In4Ga2PAs5 (C2), Pb substituting for In (next to 3 As and 1 P), 1 in 12 by HSE06 hybrid DFT => calculated E_LUMO − E_HOMO 0.000 eV
Ga7AlN5P3 (Pm), C substituting for N (site 1 of 5), 1 in 10 by HSE06 hybrid DFT => calculated E_LUMO − E_HOMO 0.000 eV